Simulation summary

formula & method & remark & segregation energy from its most stable site in bulk Ru (negative if bound) [eV] \\
\hline
Al diffusion along the Σ13 (31-40)[0001] symmetric tilt grain boundary in hcp Ru & PBEsol & the same calculation in r2SCAN missed its lab check & -0.80 \\